When 2H-MoSe<sub>2</sub> (space group P63/mmc) with Hf replacing 4.17% of the Mo atoms (6.7×10²⁰ cm⁻³) (ordered uncharged dopants in a bulk layered crystal, r2SCAN+rVV10-optimized lattice of the undoped material, spin-orbit effects ignored) is calculated with r²SCAN on r²SCAN+rVV10 geometries (remark: not checked against measurements; the sampled k-points may miss some valleys), the E<sub>V</sub> − E<sub>F</sub> (undoped host with the same number of holes in jellium) is 0.399 eV.
When bulk BP (F-43m) in which 1.56% of the phosphorus sites are occupied by germanium (impurity density 6.7×10²⁰ cm⁻³) (periodic dopants in the neutral charge state, lattice vectors of the r2SCAN-relaxed undoped host, spin-orbit effects omitted) is calculated with HSE06 on r²SCAN geometries (remark: not checked against measurements), the Fermi level position below the VBM in a rigid-band model of the undoped host with the same number of holes is 0.228 eV and the Fermi-level DOS of the undoped crystal in the rigid-band approximation (RBA) at the same hole density p is 4.5e+21 per eV per cm³.
We ran r2SCAN on bulk AlSb (F-43m) in which Zn substitutes for 6.25% of the Al (N_Zn = 1.1×10²¹ cm⁻³) (periodically repeated neutral impurity, at the pure host's r2SCAN+rVV10 lattice constants, SOC not included) (remark: not checked against measurements) and found that its E<sub>V</sub> − E<sub>F</sub> (undoped host with the same number of holes in jellium) is 0.271 eV.
We ran TASK on r²SCAN+rVV10 geometries on γ-InSe (R3m) with Zn on 6.25% of the In sites (1.1×10²¹ cm⁻³) (bulk layered crystal, periodic array of neutral dopants, site beside 3 Se and 1 In (in its layer's lower half, along z), at the undoped r2SCAN+rVV10 lattice, site symmetry 3m, no spin-orbit coupling) (remark: not checked against measurements; another form is close in energy, and other methods may prefer it) and found that its Fermi level position below the VBM in a rigid-band model of the undoped host with the same number of holes is 0.483 eV and its Fermi-level DOS of the undoped crystal in the rigid-band approximation (RBA) at the same hole density p is 3.9e+21 per eV per cm³.
When bulk CdTe (F-43m) in which 6.25% of the tellurium sites are occupied by phosphorus (impurity density 9.0×10²⁰ cm⁻³) (periodically repeated neutral impurity, at the pure host's r2SCAN+rVV10 lattice constants, SOC not included) is calculated with TASK on r²SCAN geometries (remark: not checked against measurements), the Fermi level position below the VBM in a rigid-band model of the undoped host with the same number of holes is 0.199 eV and the Fermi-level DOS of the undoped crystal in the rigid-band approximation (RBA) at the same hole density p is 7.1e+21 per eV per cm³.
We ran LAK on r²SCAN geometries on InP (F-43m) with Ca on 1.56% of the In sites (3.1×10²⁰ cm⁻³) (periodic array of neutral dopants, at the undoped r2SCAN+rVV10 lattice, no spin-orbit coupling) (remark: not checked against measurements) and found that its Fermi level position below the VBM in a rigid-band model of the undoped host with the same number of holes is 0.106 eV and its Fermi-level DOS of the undoped crystal in the rigid-band approximation (RBA) at the same hole density p is 4.4e+21 per eV per cm³.
We ran TASK on r²SCAN geometries on InSb (F-43m) with Si on 3.12% of the Sb sites (4.5×10²⁰ cm⁻³) (periodic array of neutral dopants, at the undoped r2SCAN+rVV10 lattice, no spin-orbit coupling) (remark: not checked against measurements) and found that its Fermi level position below the VBM in a rigid-band model of the undoped host with the same number of holes is 0.210 eV and its Fermi-level DOS of the undoped crystal in the rigid-band approximation (RBA) at the same hole density p is 3.4e+21 per eV per cm³.
We ran HSE06 on r²SCAN geometries on the P-4m2 phase of InAlP<sub>2</sub> in which beryllium substitutes for 12.5% of the aluminum atoms (1.4×10²¹ dopants per cm³) (periodically doped ordered alloy, neutral impurities, r2SCAN cell parameters from before doping, excluding SOC) (remark: not checked against measurements) and found that its Fermi level position below the valence band maximum is 0.316 eV and its E<sub>CBM</sub> − E<sub>F</sub> is 2.527 eV.
We ran HSE06 on r²SCAN+rVV10 geometries on N-doped HfS<sub>2</sub> (P3̅m1), 5.56% N_S, 1.7×10²¹ cm⁻³ (ordered uncharged dopants in a bulk layered crystal, r2SCAN+rVV10-optimized lattice of the undoped material, spin-orbit effects ignored) (remark: not checked against measurements) and found that its Fermi level position below the valence band maximum is 0.276 eV and its E<sub>CBM</sub> − E<sub>F</sub> is 2.336 eV.
We ran TASK on r²SCAN geometries on bulk BAs (F-43m) in which Ge substitutes for 3.12% of the As (N_Ge = 1.1×10²¹ cm⁻³) (periodic dopants in the neutral charge state, lattice vectors of the r2SCAN-relaxed undoped host, spin-orbit effects omitted) (remark: not checked against measurements) and found that its Fermi level position below the VBM in a rigid-band model of the undoped host with the same number of holes is 0.440 eV and its Fermi-level DOS of the undoped crystal in the rigid-band approximation (RBA) at the same hole density p is 4.2e+21 per eV per cm³.
We ran TASK on r²SCAN geometries on GaAlAs<sub>2</sub> in the P-4m2 structure with 3.12% substitution of Ga by Zn (3.4×10²⁰ cm⁻³) (periodically doped ordered alloy, neutral impurities, r2SCAN cell parameters from before doping, excluding SOC) (remark: not checked against measurements) and found that its E<sub>V</sub> − E<sub>F</sub> (undoped host with the same number of holes in jellium) is 0.126 eV.
We ran r2SCAN on bulk CdTe (F-43m) in which 3.12% of the tellurium sites are occupied by nitrogen (impurity density 4.5×10²⁰ cm⁻³) (periodically repeated neutral impurity, at the pure host's r2SCAN+rVV10 lattice constants, SOC not included) (remark: not checked against measurements) and found that its E<sub>V</sub> − E<sub>F</sub> (undoped host with the same number of holes in jellium) is 0.126 eV.
When bulk GaAs (F-43m) in which 3.12% of the gallium sites are occupied by calcium (impurity density 6.9×10²⁰ cm⁻³) (periodic dopants in the neutral charge state, lattice vectors of the r2SCAN-relaxed undoped host, spin-orbit effects omitted) is calculated with HSE06 on r²SCAN geometries (remark: not checked against measurements), the E<sub>V</sub> − E<sub>F</sub> (undoped host with the same number of holes in jellium) is 0.232 eV.
We ran LAK on r²SCAN geometries on bulk BAs (F-43m) in which 1.56% of the arsenic sites are occupied by germanium (impurity density 5.7×10²⁰ cm⁻³) (periodic dopants in the neutral charge state, lattice vectors of the r2SCAN-relaxed undoped host, spin-orbit effects omitted) (remark: not checked against measurements) and found that its Fermi level position below the VBM in a rigid-band model of the undoped host with the same number of holes is 0.249 eV and its Fermi-level DOS of the undoped crystal in the rigid-band approximation (RBA) at the same hole density p is 3.6e+21 per eV per cm³.
We ran r2SCAN on the P-4m2 phase of GaAlAs<sub>2</sub> in which carbon substitutes for 6.25% of the arsenic atoms (1.4×10²¹ dopants per cm³) (periodically doped ordered alloy, neutral impurities, r2SCAN cell parameters from before doping, excluding SOC) (remark: not checked against measurements) and found that its E<sub>V</sub> − E<sub>F</sub> (undoped host with the same number of holes in jellium) is 0.285 eV.
We ran r2SCAN on bulk CdTe (F-43m) in which 1.56% of the tellurium sites are occupied by arsenic (impurity density 2.3×10²⁰ cm⁻³) (periodically repeated neutral impurity, at the pure host's r2SCAN+rVV10 lattice constants, SOC not included) (remark: not checked against measurements) and found that its E<sub>V</sub> − E<sub>F</sub> (undoped host with the same number of holes in jellium) is 0.081 eV.
When cubic BN (F-43m) with Be on 1.56% of the B sites (1.3×10²¹ cm⁻³) (periodic array of neutral dopants, at the undoped r2SCAN lattice, no spin-orbit coupling) is calculated with r2SCAN (remark: not checked against measurements), the E<sub>V</sub> − E<sub>F</sub> (undoped host with the same number of holes in jellium) is 0.202 eV.
When bulk SiGe (F-43m) in which Zn substitutes for 6.25% of the Si (N_Zn = 1.5×10²¹ cm⁻³) (periodically doped ordered alloy, neutral impurities, r2SCAN cell parameters from before doping, excluding SOC) is calculated with TASK on r²SCAN geometries (remark: not checked against measurements), the E<sub>V</sub> − E<sub>F</sub> (undoped host with the same number of holes in jellium) is 0.739 eV.